titanium monosilicide (TiSi) (Fm-3m, cubic); GGA-PBEsol; bulk modulus B_0 124 GPa
rock-salt scandium monobismuthide; GGA-PBE; bulk modulus B_0 59 GPa
AuCu3-type YSn3; optB88-vdW; bulk modulus B_0 58 GPa
Ni2NBr (P3m1, trigonal); DFT-LDA; bulk modulus B_0 126 GPa
Th2InH4 (I4/mcm); GGA-PBEsol; bulk modulus B_0 104 GPa
CoSn (Pm-3m, cubic); SevenNet-l3i5 (machine-learned potential); bulk modulus B_0 155 GPa
YAlN2 (P4/mmm, tetragonal); rSCAN; bulk modulus B_0 190 GPa
GeSi4C4Sn (Imm2); GFN1-xTB (tight binding); bulk modulus B_0 167 GPa
Li3BiO4 (Pmn2_1, orthorhombic); PET-OMAD-S (machine-learned potential); bulk modulus B_0 58 GPa
RbMnSb (P4/nmm, tetragonal), in the CsMnSb lattice; GGA-PBEsol; bulk modulus B_0 8 GPa
AlB3N3As (P3m1, trigonal); GFN1-xTB (tight binding); bulk modulus B_0 71 GPa
Al2NP (P3m1); PET-OMat-S (machine-learned potential); bulk modulus B_0 113 GPa
vanadium monoboride (VB) (Fm-3m, cubic); DFT-LDA; bulk modulus B_0 263 GPa
Ag2Cu3AuSn2 (Pm, monoclinic); MACE-MPA-0 (machine-learned potential); bulk modulus B_0 83 GPa
Zr2HfS6 (P-3m1, trigonal); SevenNet-0 (machine-learned potential) (remark: doubtful: the cell is unstable against strain in DFT); bulk modulus B_0 127 GPa
SrTiNi2Bi2 (R3m, rhombohedral); PET-OMat-S (machine-learned potential); bulk modulus B_0 61 GPa
ordered Ge0.1Si0.9 (I-4m2, tetragonal); MACE-MPA-0 (machine-learned potential); bulk modulus B_0 84 GPa
InGaNAs (P3m1); MACE-MPA-0 (machine-learned potential); bulk modulus B_0 77 GPa
PbTiBr6 (P312, trigonal); rev-vdW-DF2; bulk modulus B_0 11 GPa
platinum (Pt); PBE+rVV10L; bulk modulus B_0 262 GPa [experiment: bulk modulus 278.3 GPa (298 K, isothermal)]
AlNb (P4/mmm, tetragonal), in the AlMn lattice; GGA-PBE; bulk modulus B_0 335 GPa
GeSiP2O (Cc, monoclinic); SevenNet-l3i5 (machine-learned potential); bulk modulus B_0 26 GPa
Cd2Hg2S3Te (P3m1); MACE-MPA-0 (machine-learned potential); bulk modulus B_0 41 GPa
ScAg3C (Pm-3m, cubic); PET-OMat-S (machine-learned potential); bulk modulus B_0 98 GPa